Calculated properties

potassium dichloroiodate in P63/mmc, #194 was studied in DFT (LDA), where its hole effective mass (harmonic mean over directions) equals 1.507 m_0, its elastic constant C11 equals 13.73 GPa, its elastic constant C12 equals 12.73 GPa, its elastic constant C13 equals 17.26 GPa and its elastic constant C33 equals 35.23 GPa.

Within DFT-PBEsol, the TmNiSb (110) surface in F-43m, #216 (4.4 Å film) is found to have a net spin moment of 0.51 μB per atom.

Within DFT-PBEsol, the HgZn4S3Se2 (100) surface in Imm2, #44 (7.9 Å film) is found to have a calculated bandgap energy of 1.51 eV.

Within DFT-PBEsol, a neutral Te-site vacancy in michenerite (PdBiTe) (24-atom cell, from the pure elements) is found to have a ΔE_f of 2.03 eV.

Within optB88-vdW, SrCa3Mg4 in P4/mmm, #123 (remark: doubtful: it includes the strain energy of another functional's geometry) is found to have an E_f of -0.12 eV/atom.

Within r²SCAN+rVV10, the Ni3GeSi (11-20) surface in P-6m2, #187 (7.6 Å film) is found to have a surface energy γ of 1.95 J/m^2.

Tl on the In site in TiAl3-type Pd3In (1 in 8) was studied in DFT-PBEsol, where its density of states within about 0.4 eV of the Fermi energy equals 0.582 states/eV per atom.

the Ir3Rh5 (110) surface in P4/mmm, #123 (9.5 Å film) was studied in DFT-PBEsol (remark: doubtful), where its density of states within about 0.2 eV of the Fermi energy equals 1.356 states/eV per atom.

Within r²SCAN+rVV10, Br on the O site (site 1 of 4) in K2ZnSi2O6 in C2221, #20 (1 in 24) is found to have a calculated largest eigenvalue gap in the neighborhood of the Fermi level of 4.299 eV and a calculated energy gap between occupied and unoccupied states of 0.000 eV.

Within TASK, the Cd2STe (100) surface in Pmn21, #31 (13.1 Å film) is found to have an EA of 3.28 eV.

Within DFT-PBEsol, a neutral As-site vacancy in Mo2P3As in Cm, #8 (36-atom cell, from the pure elements) is found to have a ΔE_f of 2.94 eV.

Cd5Se3Te2 in Imm2, #44 was studied in TPSS, where its electron effective mass equals 0.07 m_0.

A neutral Sc-site vacancy in Mg2Sc2Ag3Zn in P-4m2, #115 (32-atom cell) was studied in SG4, where its density of states within about 0.4 eV of the Fermi energy equals 0.616 states/eV per atom.

the In3B2PAs4 (100) surface in Imm2, #44 (7.6 Å film) was studied in DFT-PBEsol, where its E_vac − E_F equals 4.53 eV.

the ScInTe2 (11-20) surface in R-3m, #166 (10.4 Å film) was studied in DFT-PBEsol (remark: doubtful), where its E_vac − E_F equals 3.92 eV.

the Sr2Ni2Sn2N (010) surface in C2/m, #12 (4.2 Å film) was studied in DFT-HSE06, where its calculated bandgap energy equals 0.00 eV.